CoNi2Cu (P-6m2); WC; mean density of states in a window of roughly ±0.2 eV centred on EF 1.203 states/eV per atom; average band velocity magnitude at EF 2.818 10⁵ m/s; near-EF spin polarization -69.91 %; largest local magnetic moment (spin contribution) 1.749 μ_B
Hf3VCN3 (Amm2), +1.5% shear strain between [010] and [001]; PBE; mean density of states in a window of roughly ±0.2 eV centred on EF 0.363 states/eV per atom; near-EF spin polarization 12.15 %; largest local magnetic moment (spin contribution) 0.947 μ_B; E(ε) − E(0) 1.198 meV per atom; shear stress σs 2.246 GPa
Hf2Ta3C5 (R-3m), +2% biaxial strain in the (0001) plane; PBEsol; mean density of states in a window of roughly ±0.2 eV centred on EF 0.286 states/eV per atom; E(ε) − E(0) 17.07 meV per atom; average in-plane normal stress (+ tensile, − compressive) 11.68 GPa
TiMo3N4 (P2/m); RPBE; mean density of states in a window of roughly ±0.2 eV centred on EF 0.452 states/eV per atom
TaSnTe4 (P2/m); LDA; mean density of states in a window of roughly ±0.2 eV centred on EF 0.433 states/eV per atom
Hf3ZrCP3 (Amm2); PBE; mean density of states in a window of roughly ±0.2 eV centred on EF 0.342 states/eV per atom
Ni3Si (Pm-3m), +3.6% biaxial strain in the (111) plane; r2SCAN (remark: doubtful); mean density of states in a window of roughly ±0.2 eV centred on EF 0.453 states/eV per atom
Hf2Nb3 (Fmmm), -0.75% biaxial strain in the (100) plane; PBE; mean density of states in a window of roughly ±0.2 eV centred on EF 1.590 states/eV per atom; E(ε) − E(0) 0.790 meV per atom; average in-plane normal stress (+ tensile, − compressive) -0.741 GPa
FeCo6Pt (P4/mmm), -0.75% biaxial strain in the (110) plane; PBE; mean density of states in a window of roughly ±0.2 eV centred on EF 1.154 states/eV per atom; near-EF spin polarization -65.08 %; largest local magnetic moment (spin contribution) 2.547 μ_B
L21-TiNi2Al; PBEsol; mean density of states in a window of roughly ±0.2 eV centred on EF 0.854 states/eV per atom; average band velocity magnitude at EF 2.891 10⁵ m/s; G_VRH 71.60 GPa; isotropic Young's modulus in the Voigt–Reuss–Hill (VRH) scheme 189.6 GPa; elastic stiffness coefficient c11 233.3 GPa; elastic stiffness coefficient c12 152.6 GPa; vs measured: TiNi2Al (phase not stated): Young's modulus = 262.3 GPa (reaction phase in brazed joint, nanoindentation)
Ti2TaRu3 (P4/mmm); WC (remark: doubtful); mean density of states in a window of roughly ±0.2 eV centred on EF 0.530 states/eV per atom
In2Au3Sn2 (C2/m); WC; mean density of states in a window of roughly ±0.2 eV centred on EF 0.457 states/eV per atom
AgCuIn (P3m1); r2SCAN; mean density of states in a window of roughly ±0.2 eV centred on EF 0.260 states/eV per atom; average band velocity magnitude at EF 11.17 10⁵ m/s
HfTa3C4 (C2/m); PBE; mean density of states in a window of roughly ±0.2 eV centred on EF 0.296 states/eV per atom
TaMoSe3Te, 2D slab, -1% biaxial strain in its plane; WC; mean density of states in a window of roughly ±0.2 eV centred on EF 0.597 states/eV per atom
C11b MoSi2, +0.8% uniaxial strain along [110]; PBE; mean density of states in a window of roughly ±0.2 eV centred on EF 0.085 states/eV per atom; E(ε) − E(0) 1.078 meV per atom; uniaxial stress (tension positive) 3.285 GPa
ordered Ba0.25Sr0.75Pb (Cm), +1% biaxial strain in the (001) plane; PBE; mean density of states in a window of roughly ±0.2 eV centred on EF 0.459 states/eV per atom; E(ε) − E(0) 1.343 meV per atom; average in-plane normal stress (+ tensile, − compressive) 0.585 GPa
CrTaSe4 (Cmmm); PBEsol; mean density of states in a window of roughly ±0.2 eV centred on EF 0.444 states/eV per atom; near-EF spin polarization 41.18 %; largest local magnetic moment (spin contribution) 2.561 μ_B
L12 ScPt3 (Pm-3m); LDA; mean density of states in a window of roughly ±0.2 eV centred on EF 0.674 states/eV per atom; average band velocity magnitude at EF 3.940 10⁵ m/s
As2Pd (I4/mmm); LDA; mean density of states in a window of roughly ±0.2 eV centred on EF 0.411 states/eV per atom; average band velocity magnitude at EF 7.894 10⁵ m/s
Au2AgCu (Fm-3m); r2SCAN; mean density of states in a window of roughly ±0.2 eV centred on EF 0.265 states/eV per atom; average band velocity magnitude at EF 12.97 10⁵ m/s
Ni3Cu3Sn2 (Pm), -1% uniaxial strain along [100]; rev-vdW-DF2; mean density of states in a window of roughly ±0.2 eV centred on EF 0.489 states/eV per atom
YNbSe4 (P-6m2), on the lattice of ScNbSe4; LDA; mean density of states in a window of roughly ±0.2 eV centred on EF 0.987 states/eV per atom
Zn3SiS (P3m1); LDA; mean density of states in a window of roughly ±0.2 eV centred on EF 0.165 states/eV per atom
GaBNSb (Pmm2); revPBE; mean density of states in a window of roughly ±0.2 eV centred on EF 0.194 states/eV per atom
InSn (P63/mmc); r2SCAN; mean density of states in a window of roughly ±0.2 eV centred on EF 0.519 states/eV per atom
Nb3Ti2N5 (I4/mmm); PBEsol; mean density of states in a window of roughly ±0.2 eV centred on EF 0.431 states/eV per atom
PdPtNi2 (Pmm2); PBEsol; mean density of states in a window of roughly ±0.2 eV centred on EF 1.713 states/eV per atom; average band velocity magnitude at EF 2.066 10⁵ m/s; near-EF spin polarization -68.90 %; largest local magnetic moment (spin contribution) 0.803 μ_B
SnSb (Pmna), -3% biaxial strain in the (001) plane; PBEsol (remark: doubtful: the k-mesh, or the interpolation on it, may be too coarse); mean density of states in a window of roughly ±0.2 eV centred on EF 0.506 states/eV per atom
CoIrSi2 (P4/mmm); PBE; mean density of states in a window of roughly ±0.2 eV centred on EF 0.703 states/eV per atom; average band velocity magnitude at EF 3.504 10⁵ m/s
PtAg (P-6m2), +2.25% uniaxial strain along [0001]; PBE; mean density of states in a window of roughly ±0.2 eV centred on EF 0.386 states/eV per atom; average band velocity magnitude at EF 8.955 10⁵ m/s
Ca2RuSnO6 (I4/m); PBE (remark: not the ground state); mean density of states in a window of roughly ±0.2 eV centred on EF 0.411 states/eV per atom; near-EF spin polarization -99.98 %; largest local magnetic moment (spin contribution) 1.435 μ_B